DFT results

| crystal | space group | system | observed | theory | remark | result |
|---|---|---|---|---|---|---|
| Ba5N2SeS | Cm, no. 8 | keeping the Sr5N2SeS lattice | - | DFT-r2SCAN | - | hole mass (harmonic mean over directions) 1.470 m_e |
| Ga7AlTe3Se5 | P3m1 | +0.75% biaxial strain in the (0001) plane | - | r2SCAN+D3(BJ) | - | hole mass (harmonic mean over directions) 0.301 m_e; energy relative to the unstrained cell 0.918 meV/atom; mean in-plane stress, positive in tension 0.818 GPa |
| β-Si3N4 | P63/m | -1.6% uniaxial strain along [0001] | - | DFT (LDA) | - | hole mass (harmonic mean over directions) 1.009 m_e |
| Na2Li2MgZnTe4 | Cm | - | - | DFT-r2SCAN | - | hole mass (harmonic mean over directions) 0.581 m_e |
| carbon dioxide | Pnma, no. 62 | - | - | DFT-r2SCAN | - | hole mass (harmonic mean over directions) 4.194 m_e |
| Cs3K2AgSb2 | R-3m, no. 166 | -3.6% equibiaxial strain in (10-10) | - | AM05 | doubtful | hole mass (harmonic mean over directions) 1.059 m_e |
| Cd2Mn2SSe3 | P1, no. 1 | +2.4% uniaxial deformation along [001], cell otherwise fixed | - | AK13 | - | hole mass (harmonic mean over directions) 1.026 m_e; largest spin moment on one atom 4.515 μB |
| CdHg2S2Se | C2 | - | - | AK13 | - | hole mass (harmonic mean over directions) 1.145 m_e |
| LiBa4Nb3O12 | Im-3m, no. 229 | - | - | mBJ | doubtful | hole mass (harmonic mean over directions) 2.165 m_e |
| MnLi2SiTe4 | I-42m, no. 121 | keeping the MgLi2SiTe4 lattice | - | DFT-PBEsol | - | hole mass (harmonic mean over directions) 0.424 m_e; shear modulus (Hill average) 10.30 GPa; Young's modulus (Hill average) 27.39 GPa; elastic constant C11 40.60 GPa; elastic constant C12 25.96 GPa; elastic constant C13 19.93 GPa |
| orthorhombic barium titanate | - | sheared by +1.5% between the [010] and [100] axes | - | DFT-r2SCAN | doubtful | hole mass (harmonic mean over directions) 1.472 m_e |
| ZrMoWO8 | Cm | at 12 GPa | - | DFT-PBEsol | - | hole mass (harmonic mean over directions) 1.813 m_e |
| InAl2As3 | Imm2 | +2% uniaxial strain along [001] | - | DFT-PBEsol | - | hole mass (harmonic mean over directions) 0.161 m_e; energy relative to the unstrained cell 1.941 meV/atom; uniaxial stress, positive in tension 1.303 GPa |
| Li3N | P6/mmm | - | - | DFT (LDA) | - | hole mass (harmonic mean over directions) 1.334 m_e |
| C6H10Cl4N4Pt | P-1, no. 2 | - | - | r2SCAN+D3(BJ) | doubtful | hole mass (harmonic mean over directions) 4.769 m_e |
| Cu4Zn2SiGeS8 | C2, no. 5 | +1% [010] uniaxial strain | - | BEEF-vdW | - | hole mass (harmonic mean over directions) 0.750 m_e |
| In3Ga4P6As | R3m, no. 160 | +2% equibiaxial strain in (0001) | - | DFT-r2SCAN | - | hole mass (harmonic mean over directions) 0.365 m_e; energy relative to the unstrained cell 9.699 meV/atom; mean in-plane stress, positive in tension 3.204 GPa |
| 15R-ZnS | R3m | - | ZnS (phase not stated): hole mass = 0.58 m_e | vdW-DF-C09 | - | hole mass (harmonic mean over directions) 0.394 m_e |
| Mg2SnZnO4 | P2/m | at 8 GPa | - | DFT-PBEsol | doubtful | hole mass (harmonic mean over directions) 0.960 m_e |
| Ca2HgO3 | P-3m1, no. 164 | - | - | LDA+U | doubtful | hole mass (harmonic mean over directions) 0.760 m_e |
| 1T-hafnium disulfide | P-3m1, no. 164 | +2% uniaxial deformation along [0001], cell otherwise fixed | - | r2SCAN+D3(BJ) | - | hole mass (harmonic mean over directions) 0.818 m_e; energy relative to the unstrained cell 0.754 meV/atom; uniaxial stress, positive in tension 0.643 GPa |
| ordered WTe0.75Se1.25 | Cm, no. 8 | - | - | rev-vdW-DF2 | - | hole mass (harmonic mean over directions) 1.104 m_e |
| AlPTe2Se2 | P1, no. 1 | - | - | AM05 | doubtful | hole mass (harmonic mean over directions) 0.732 m_e |
| MgCu2F12 | P-4m2, no. 115 | at 1 GPa | - | rev-vdW-DF2 | doubtful: the gap is so narrow that the bands may be inverted | hole mass (harmonic mean over directions) 2.048 m_e |
| CsKI2O6 | Pm, no. 6 | biaxially strained by +1.5% in the (001) plane, cell otherwise fixed | - | vdW-DF-cx | - | hole mass (harmonic mean over directions) 1.153 m_e |
| vacancy-ordered double perovskite Rb2SeBr6 | Fm-3m, no. 225 | -1.2% [111] uniaxial strain | - | DFT-PBEsol | doubtful | hole mass (harmonic mean over directions) 0.980 m_e |
| C8H18N2Te4 | C2/m, no. 12 | - | - | DFT (LDA) | - | hole mass (harmonic mean over directions) 1.053 m_e |
| NaLa2TlS4 | P2/m, no. 10 | - | - | vdW-DF-cx | - | hole mass (harmonic mean over directions) 0.406 m_e |
| TlInCl6 | C2, no. 5 | -3.6% equibiaxial strain in (001) | - | r2SCAN+D3(BJ) | doubtful | hole mass (harmonic mean over directions) 2.235 m_e |
| In2CS | I-42d | +3% uniaxial strain along [110] | - | GLLB-SC | - | hole mass (harmonic mean over directions) 0.229 m_e |
| KBiSTe | R3m, no. 160 | - | - | optPBE-vdW | - | hole mass (harmonic mean over directions) 0.376 m_e |
| Ca2Sn4Se3S3 | P2/m, no. 10 | - | - | DFT-r2SCAN | - | hole mass (harmonic mean over directions) 0.184 m_e; shear modulus (Hill average) 31.93 GPa; Young's modulus (Hill average) 80.36 GPa; Poisson's ratio (Hill average) 0.259; longitudinal speed of sound in a polycrystal 4.547 km/s |